Calculated properties

[transition-state theory on rev-vdW-DF2//r²SCAN+rVV10 (no better than guessing on published processes)] bare Mo(110) versus amorphous Si3N4 with 4.3 NH2 and 4.3 NH per nm², initial uptake of tricarbonyl(cycloheptatriene)molybdenum after the inhibitor bis(dimethylamino)dimethylsilane (100 Pa; a layer with a one-molecule gap in each cell wherever it stays), precursor at 10 Pa (remark: this method missed its lab check on sticking probabilities; first steps on ideal surfaces, not a film's selectivity; one patch of a glass that a learned potential made; the slab has a lower form; this approach missed its lab check on selectivity; uptake on Mo(110) may be too high): log10 of the uptake rate on Mo(110) over that on Si3N4 (150 °C) = 15.4, log10 of the uptake rate on Mo(110) over that on Si3N4 (250 °C) = 13.5, log10 of the uptake rate on Mo(110) over that on Si3N4 (350 °C) = 12.2